Q: What does HSE06 ΔSCF on r²SCAN geometries give for a complex of an In vacancy defect and a P vacancy defect in cubic indium(III) phosphide in F-43m (charge -2, atom: P with 3 In at 2.52 to 2.53 Å, 2.2 Å from the defect) (remark: such values missed their lab check, which had only other elements; one k-point can split like atoms by about 0.3 eV)?
A: The P 2p BE shift vs. pristine crystal is -1.11 eV.